When a vacancy–Zr defect pair (V_N–Zr_Al) in wurtzite AlN (P63mc) (charge -1, spin 1/2, about Cs symmetry, nucleus: N with 4 Al at 1.88 to 1.92 Å, 4.12 Å from the atom with the most spin, mean of 2 alike) is calculated with r2SCAN on HSE06 geometries (remark: in a test radical the isotropic part was over 25% off the all-electron value), the ¹⁴N isotropic hyperfine coupling constant is 3.56 MHz and the axial part b of the ¹⁴N hyperfine interaction (A∥ = a_iso + 2b) is 0.64 MHz. We ran DD-PBE0 on HSE06 geometries on Si substituting for B in c-BN (charge 0, spin 1/2, about C3v symmetry, nucleus: N with 4 B at 1.57 Å, 4.67 Å from the atom with the most spin) (remark: this charge is never the stable one; the cell is far too small for this state) and found that its ¹⁴N isotropic hyperfine coupling constant is 13.9 MHz, its axial part b of the ¹⁴N hyperfine interaction (A∥ = a_iso + 2b) is 0.02 MHz, its ¹⁴N NQCC is -0.04 MHz and its local spin population from Voronoi analysis is 0.004 electrons. When Os on Ga's site in wurtzite GaN (P63mc) (charge 0, spin 1/2, about Cs symmetry, nucleus: N with 3 Ga at 1.92 to 1.96 Å and 1 Os at 2.05 Å, 2.05 Å from the atom with the most spin, mean of 2 alike) is calculated with PBEsol on HSE06 geometries, the ¹⁴N isotropic hyperfine coupling constant is 12.0 MHz, the axial part b of the ¹⁴N hyperfine interaction (A∥ = a_iso + 2b) is 2.65 MHz, the ¹⁴N NQCC is 0.78 MHz and the local spin population from Voronoi analysis is 0.059 electrons. When a N–Ti defect pair (N_i–Ti_Si) in 4H-SiC (4H polytype, charge 0, spin 1/2, on the quasi-cubic site of Si, about Cs symmetry, nucleus: N with 1 C at 1.34 Å, 1 Si at 1.67 Å and 1 Ti at 1.92 Å, part of the defect and with the most spin) is calculated with PBEsol on HSE06 geometries, the ¹⁴N isotropic hyperfine coupling constant is 10.3 MHz, the axial part b of the ¹⁴N hyperfine interaction (A∥ = a_iso + 2b) is 20.8 MHz and the local spin population from Voronoi analysis is 0.387 electrons. When a Hf–C defect pair (Hf_Si–C_Si) in beta-Si3N4 (charge -3, spin 1/2, about C1 symmetry, nucleus: N with 3 Si at 1.69 to 1.81 Å, 2.67 Å from the atom with the most spin) is calculated with HSE, the ¹⁴N isotropic hyperfine coupling constant is 13.6 MHz, the axial part b of the ¹⁴N hyperfine interaction (A∥ = a_iso + 2b) is 1.37 MHz, the ¹⁴N NQCC is -2.20 MHz, the asymmetry parameter η is 0.01, the local spin population from Voronoi analysis is 0.030 electrons and the s contribution to the site's PAW-sphere spin magnetisation is 0.004 electrons.